We ran r2SCAN on the Zr-Ga-Al compound Zr2Ga2Al (space group C2/m) and found that its resistivity times mean free path along worst axis is 34.1 ×10⁻¹⁶ Ω m². When Co2ZnGe2 (cobalt zinc germanide) (space group Pmma) is calculated with r2SCAN, the resistivity times mean free path along worst axis is 27.4 ×10⁻¹⁶ Ω m². We ran r2SCAN on the Pd-Pt-Zn compound PdPt2Zn4 (space group I4/mmm) and found that its resistivity times mean free path along worst axis is 32.1 ×10⁻¹⁶ Ω m². When the Y-Au-Ga compound Y2AuGa3 (space group Fmmm) is calculated with r2SCAN, the resistivity times mean free path along worst axis is 29.3 ×10⁻¹⁶ Ω m². We ran r2SCAN on Fr2CdZn3F12 (francium cadmium zinc fluoride) (space group R-3m) and found that its resistivity times mean free path along worst axis is 71.5 ×10⁻¹⁶ Ω m² and its spin polarisation of current is -100 %. We ran r2SCAN on the Y-Ir-Cu-Al compound Y2Ir3CuAl4 (space group P-4m2) and found that its resistivity times mean free path along worst axis is 23.9 ×10⁻¹⁶ Ω m². We ran r2SCAN on Ca2ScTcO6 (calcium scandium technetium oxide) (space group P2_1/c) and found that its resistivity times mean free path along worst axis is 399 ×10⁻¹⁶ Ω m² and its spin polarisation of current is 100 %. We ran r2SCAN on CaFeCoGe2 (calcium iron cobalt germanide) (space group I-4m2) and found that its resistivity times mean free path along worst axis is 91.2 ×10⁻¹⁶ Ω m². We ran r²SCAN+rVV10 on EuSnP (europium tin phosphide) (space group P4/nmm) and found that its resistivity times mean free path along worst axis is 29.1 ×10⁻¹⁶ Ω m² and its spin polarisation of current is -29 %. We ran r2SCAN on Zr5Al (space group Cm) and found that its resistivity times mean free path along worst axis is 40.8 ×10⁻¹⁶ Ω m². We ran r2SCAN on the Pd-Zn-In compound Pd8Zn2In (space group Immm) and found that its resistivity times mean free path along worst axis is 15.7 ×10⁻¹⁶ Ω m². When the Y-Zn-Sn compound YZn2Sn2 (space group Cmcm) is calculated with r2SCAN, the resistivity times mean free path along worst axis is 38.1 ×10⁻¹⁶ Ω m². We ran r2SCAN on SrCoZnGe2 (strontium cobalt zinc germanide) (space group I-4m2) and found that its resistivity times mean free path along worst axis is 52.4 ×10⁻¹⁶ Ω m². We ran r2SCAN on the Y-Mg-In compound Y2MgIn (space group P4/mmm) and found that its resistivity times mean free path along worst axis is 18.1 ×10⁻¹⁶ Ω m². We ran r2SCAN on LaNiPdSn2 (space group P4/nmm) and found that its resistivity times mean free path along worst axis is 22.3 ×10⁻¹⁶ Ω m². We ran r2SCAN on EuO6SnTe (space group P312) and found that its resistivity times mean free path along worst axis is 138 ×10⁻¹⁶ Ω m².